DFT results

Task: estimate the r²SCAN+SOC result for Nb3MoC2N2 in P4/mmm, #123.
Answer: DOS within ~0.2 eV of EF 0.427 states/eV per atom

Task: estimate the PBEsol result for ZrTi3C4 in P-6m2, #187 (on the lattice of Hf3ZrC4).
Answer: DOS within ~0.2 eV of EF 0.199 states/eV per atom

Task: estimate the LDA result for WC-type ZrS (+2% biaxial strain in the (10-10) plane, other dimensions held).
Answer: DOS within ~0.2 eV of EF 0.119 states/eV per atom, strain-induced change in total energy 15.38 meV/atom and ⟨σ∥⟩ (tension positive) 7.129 GPa

Q: What does r²SCAN give for AuV2C in R3m, #160?
A: The DOS within ~0.2 eV of EF is 0.637 states/eV per atom, the mean carrier speed at the Fermi energy is 3.054 10⁵ m/s, the isotropically averaged Drude plasma energy is 3.900 eV, the in-plane Drude plasma frequency is 4.082 eV, the c-axis unscreened plasma energy is 3.507 eV and the bulk resistivity × MFP, directional mean is 11.99 10⁻¹⁶ Ω m².

Q: What does PBEsol give for Co2RuNb in P4/mmm, #123 (+1.5% shear strain between [001] and [110])?
A: The DOS within ~0.2 eV of EF is 1.028 states/eV per atom, the mean carrier speed at the Fermi energy is 3.327 10⁵ m/s, the strain-induced change in total energy is 1.582 meV/atom and the τ_shear is 2.736 GPa.

Q: What does PBEsol give for Cu3Au-type Ni3Pt (+1.5% biaxial strain in the (001) plane)?
A: The DOS within ~0.2 eV of EF is 1.617 states/eV per atom, the mean carrier speed at the Fermi energy is 2.567 10⁵ m/s, the spin polarization near the Fermi level is -63.95 %, the maximum atom-resolved spin moment is 0.733 Bohr magnetons, the strain-induced change in total energy is 4.661 meV/atom and the ⟨σ∥⟩ (tension positive) is 4.077 GPa.

Task: estimate the vdW-DF2 result for Ag2RuSc3 in P4/mmm, #123.
Answer: DOS within ~0.2 eV of EF 0.828 states/eV per atom

Q: What does HSE06 give for Pt2Nb in Immm, #71 (+3% shear strain between [100] and [001])?
A: The DOS within ~0.2 eV of EF is 0.413 states/eV per atom, the mean carrier speed at the Fermi energy is 7.968 10⁵ m/s, the strain-induced change in total energy is 3.641 meV/atom and the τ_shear is 2.455 GPa.

Task: estimate the HSE06 result for LaAg2Si2 in P4/mmm, #123.
Answer: DOS within ~0.2 eV of EF 0.340 states/eV per atom

Task: estimate the SG4 result for SnNbS2Se2 in P-3m1, #164 (+2.4% biaxial strain in the (0001) plane).
Answer: DOS within ~0.2 eV of EF 0.410 states/eV per atom

Q: What does r²SCAN+rVV10 give for ZnMgTi2Lu4N2 in I4/mmm, #139?
A: The DOS within ~0.2 eV of EF is 0.745 states/eV per atom.

Q: What does LDA give for PbSi2Ge3 in Imm2, #44 (on the lattice of SnSi2Ge3)?
A: The DOS within ~0.2 eV of EF is 0.065 states/eV per atom.

Task: estimate the rSCAN result for ZnNb2Ti3 in Cmmm, #65 (on the lattice of Ti3Mo2Zn).
Answer: DOS within ~0.2 eV of EF 1.202 states/eV per atom

Task: estimate the MS2 result for MgPt6Al in P4/mmm.
Answer: DOS within ~0.2 eV of EF 0.647 states/eV per atom

Q: What does AM05 give for La2PtZnSi2 in P-6m2?
A: The DOS within ~0.2 eV of EF is 0.791 states/eV per atom.

Q: What does optB88-vdW give for WOF3 in Cmcm, #63 (+0.8% biaxial strain in the (100) plane)?
A: The DOS within ~0.2 eV of EF is 0.863 states/eV per atom, the strain-induced change in total energy is 2.176 meV/atom and the ⟨σ∥⟩ (tension positive) is 3.319 GPa.